Computed values

| formula | functional | remark | rate per path of descending the step by a hop (25 °C) [s⁻¹] | rate per path of descending the step by a hop (100 °C) [s⁻¹] | rate per path of descending the step by a hop (250 °C) [s⁻¹] | rate per path of descending the step by a hop (400 °C) [s⁻¹] |
|---|---|---|---|---|---|---|
| stepped Au(100) surface with a single Cr adatom at a close-packed step | transition-state theory on r2SCAN+rVV10 | this method missed its lab check on barriers | 0.0030 | 3.3 | 9900 | 830000 |
| a single Mg adatom at a close-packed step of Cu(100) | transition-state theory on PBEsol with r2SCAN+rVV10's prefactor | the same calculation in r2SCAN+rVV10 missed its lab check on barriers | 2500 | 190000 | 2.6e+07 | 4e+08 |
| stepped Ag(100) surface with a single Sb adatom at a close-packed step | transition-state theory on r2SCAN+rVV10 | this method missed its lab check on barriers | 2.3e-08 | 0.00025 | 9.6 | 3400 |
| a single Sb adatom at an A step (with a square microfacet) of Os(0001) | transition-state theory on r2SCAN+rVV10 | this method missed its lab check on barriers | 9.6e+08 | 4.3e+09 | 2.4e+10 | 6.2e+10 |
| lone Bi adatom on stepped Pd(111) at the B step (triangular microfacet) | transition-state theory on PBEsol | the same calculation in r2SCAN+rVV10 missed its lab check on barriers; the program warned about an electronic state | 0.0031 | 2.8 | 6300 | 460000 |
| stepped V(110) surface with a single Sb adatom at a close-packed step | transition-state theory on PBEsol | the same calculation in r2SCAN+rVV10 missed its lab check on barriers | 1.3e-07 | 0.00096 | 24 | 6600 |
| lone Ir adatom on stepped Pt(111) at the B step (triangular microfacet) | transition-state theory on PBEsol | the same calculation in r2SCAN+rVV10 missed its lab check on barriers; functionals disagree on its spin | 0.0077 | 6.4 | 14000 | 960000 |